{"compound": "4H-SiC", "system": "Ga dopant on a Si site neighboring an O dopant on a C site (Ga_Si–O_C), 4H polytype, charge 0, spin 1/2, on the hexagonal site of Si and the quasi-cubic site of C, about C1 symmetry, nucleus: Si with 4 C at 1.88 to 1.89 Å, 2.9 Å from the atom with the most spin", "method": "PBEsol on HSE06 geometries", "N↑ − N↓ in the atom's Voronoi cell [electrons]": 0.027}
{"compound": "HfO2 (hafnium oxide)", "space_group": "Pca21, no. 29", "system": "C dopant on an O site neighboring a Si dopant on a Hf site (C_O–Si_Hf), charge +1, spin 1/2, on the O site with 4 Hf at a mean 2.18 Å, about C1 symmetry, nucleus: Hf with 7 O at 2.03 to 2.27 Å, 3.47 Å from the atom with the most spin", "method": "HSE06", "remark": "the electron may be partly the host's own", "N↑ − N↓ in the atom's Voronoi cell [electrons]": 0.009, "l = 1 component of the spin population in the atom's PAW sphere [electrons]": 0.001, "d-projected spin magnetization within the atom's PAW sphere [electrons]": 0.008}